Calculated properties

compound, symmetry, system, theory, remark, result
RuFe8, I4/mmm, -, PBEsol, doubtful, 589 nm reflectivity 73.47 %; refractive index n (λ = 589 nm) 3.313; extinction coefficient κ (λ = 589 nm) 5.598; refractive index n (λ = 193 nm) 0.985; extinction coefficient κ (λ = 193 nm) 2.110
GaCu3S6, Cmmm, -, PBEsol, -, mass density 4.353 g/cm3
S, R-3m, -, LDA, -, DOS within ~0.2 eV of EF 0.817 states/eV per atom; mean Fermi velocity ⟨vF⟩ 4.546 10⁵ m/s
CsCl-type AlIr, -, +0.75% axial strain in the [001] direction, OFR2, "doubtful: the average over energy may be far from the value at the Fermi level itself, and can even change the other way", DOS within ~0.2 eV of EF 0.325 states/eV per atom
AlAg2AuSc4, R-3m, using the Sc4AuAg2In cell parameters, PET-OMAD-S (machine-learned potential), -, GH 31.37 GPa; isotropic Young's modulus in the Voigt–Reuss–Hill (VRH) scheme 83.09 GPa; elastic stiffness c11 130.4 GPa; elastic stiffness c12 60.96 GPa; elastic stiffness c13 43.92 GPa; elastic stiffness c33 150.3 GPa
AlGa4In3N8, Pm, -, GW (G0W0 from r2SCAN), -, energy at which optical absorption first reaches 10 per micrometre 3.280 eV; 589 nm reflectivity 19.63 %; refractive index n (λ = 589 nm) 2.579; extinction coefficient κ (λ = 589 nm) 0.159; refractive index n (λ = 193 nm) 2.540; extinction coefficient κ (λ = 193 nm) 1.038
C5H5Cl3Ti, P2_1/m, at 1.5 GPa, LDA, doubtful, direction-averaged hole mass mh (harmonic mean) 3.691 m_e
Ta2HfBaO8, P-3m1, -, vdW-DF-C09, -, ΔHf -3.2 eV atom⁻¹
LaCoZn6, P4/mmm, -, HSE06, not the ground state; without LO-TO splitting, highest optical phonon frequency at Γ 222 1/cm
Zn5Au4, I4/mmm, using the Cu4Zn5 cell parameters, PBEsol, -, DOS within ~0.2 eV of EF 0.201 states/eV per atom
TiP-type HfAs, -, +2% (0001) biaxial strain, mBEEF, -, 589 nm reflectivity 49.33 %; refractive index n (λ = 589 nm) 2.774; extinction coefficient κ (λ = 589 nm) 2.767; refractive index n (λ = 193 nm) 1.885; extinction coefficient κ (λ = 193 nm) 2.393
AlAuAg2, P4/mmm, -, HSE06, doubtful: it includes the strain energy of another functional's geometry, ΔHf -0.1 eV atom⁻¹